formula  space group  case  method  remark  result
atomic C adlayer on Si-terminated Mo$_5$Si$_3$(110)  -  1.01 nm² cell  rev-vdW-DF2  not checked against measurements  average formation energy per adsorbed species at 1.0 per square nanometre, relative to CH$_4$ and H$_2$ in the gas phase 2.12 eV
hydroxylated wurtzite ZnO(0001) with a bridging OH density of 5.6 × 10¹⁴ cm⁻²  -  surface O atom (bonded to Zn, and to Zr of the adsorbate; accepting an H bond from O; 0.5 Å above the adsorbate-free surface's top heavy atom) beside the adsorbed product of the step O-H* + Zr(NMe2)4 → O-Zr(NMe2)3* + HNMe2, coverage 0.92 per nm²  r2SCAN ΔSCF on r2SCAN+rVV10 geometries  its lab check passed, but had no case like this; the slab has an unscreened polarization field; the slab's own field lowers the top's lines by roughly 0.2 eV against the substrate's; the product may have lower forms  binding energy E$_b$ of the oxygen 1s level with respect to the vacuum level of the surface without adsorbates (calibrated to one measured line) 532.54 eV; O 1s CLS relative to the substrate component -0.74 eV; ΔBE_initial(O 1s) vs. substrate peak -0.82 eV
amorphous HfO$_2$ with a surface OH density of 6.7 nm⁻²  -  surface Hf atom (bonded to 6 O, and to N of the adsorbate; 3.2 Å below the adsorbate-free surface's top heavy atom) beside intact adsorbed HNMe2, coverage 0.84 per nm²  PBEsol ΔSCF on r2SCAN+rVV10 geometries  its lab check passed, but had no case like this; one small patch, and a learned potential made the glass; less sure for a transition metal in a compound  Hf 4f7/2 CLS relative to the substrate component 0.16 eV
one H trapped in an O vacancy in amorphous Ga$_2$O$_3$  -  mean over sites  DD-PBE0  a learned potential made the glass; not checked against measurements  (-/+) CTL below the CBM 0.46 eV; position of the +1/-1 charge-state transition below the conduction band bottom, once each charge state has taken any downhill hop 0.40 eV
H adatom on Rh(111) at an initial EtCp coverage of 1.9 nm⁻²  -  1.57 nm² cell  rev-vdW-DF2  -  nearest-neighbour H_ads–Rh_surf distance 1.82 Å
the gas-phase reaction TiCp2Me2 + HF → TiCp2MeF + CH4  -  -  transition-state theory on CCSD(T)//PBE0-D3(BJ)  not checked against measurements; the barrier from the reactants' complex may be much higher  lg(k′/s⁻¹) at 200 °C and 100 Pa coreactant partial pressure, pseudo-first-order -1.3; lg(k′/s⁻¹) at 300 °C and 100 Pa coreactant partial pressure, pseudo-first-order -0.6; lg(k′/s⁻¹) at 400 °C and 100 Pa coreactant partial pressure, pseudo-first-order -0.1
wurtzite AlN  P6$_3$mc  $\mathrm{Mo_{i}}$  r2SCAN with HSE06 band edges  a lower state may be missing; a further charge may be stable; a charge may not be stable; the guest may have taken a host atom's site  most positive thermodynamically stable charge state 5 e
amorphous mixed oxide of indium, gallium and zinc in the atomic proportions 4:2:3  -  O atom (bonded to 1 In, 1 Ga and 1 Zn; 1.60 Å from the defect) at interstitial H (charge +1; as a hydroxyl; nearest metals Ga at 2.5 Å, In at 2.5 Å, In at 2.6 Å, Ga at 2.7 Å and In at 2.8 Å)  r²SCAN  not checked against measurements; a learned potential made the glass; without the cell's charged background, about 0.2 eV higher per unit of positive charge; with the core hole its sign may differ  initial-state O 1s binding energy relative to the average for oxygen in the defect-free film -0.28 eV; O 1s binding energy shift without final-state effects, relative to the same atom in the absence of the defect 0.39 eV
interstitial C at the Σ11 (113)[1-10] symmetric tilt grain boundary in L12 Al3Sc  -  1.81 solute atoms per nm²  r²SCAN  -  d$_{min}$(C-Al) 2.04 Å; d$_{min}$(C-Sc) 2.21 Å; Q$_{Bader}$ of solute C -3.23 e; increase in normal expansion over the pure, solute-free grain boundary 0.11 Å
fluorite-type CoSi$_2$  Fm$\bar{3}$m  vanadium dopant on a Co site  r²SCAN  not checked against measurements  trace of the relaxation volume tensor 7.3 Å³; lowest (most negative or least positive) strain derivative of the formation energy among defect orientations, (001) biaxial tension -279 meV/%; upper bound over defect orientations of the formation energy change per unit tensile biaxial strain in the (001) plane 32 meV/%; dE_f/dε for uniaxial stress ∥ [100] (ε > 0 in tension, min. over orientations) -87 meV/%; maximum ∂E$_{form}$/∂ε over orientations, uniaxial tension along [100] with lateral relaxation 107 meV/%
bare Ru(0001)  -  Cl atom (in ClSi; bonded to Si) of reacted SiH3Cl (split into ClSi (on Ru) and 3 × H (on Ru)), coverage 0.99 per nm²  r2SCAN on r2SCAN+rVV10 geometries  other products may be lower  ground-state QTAIM charge of Cl -0.74 e; QTAIM charge of Cl in the presence of the core hole, including the hole's charge -0.07 e; core-hole-induced increase in the adsorbate's Bader electron count (overestimates CT) 0.81
substitution step from [WO$_2$F(OH)$_2$(H$_2$O)]⁻ to [WO$_2$F$_2$(OH)(H$_2$O)]⁻ in water (HF consumed, H$_2$O released)  -  -  PBE0-D3(BJ)/SMD//B3LYP-D4 with no outer waters  not checked against measurements, and ωB97M-V/SMD's mean absolute error on binding constants is 8.1 log units  log_10 K (25 °C) 7.9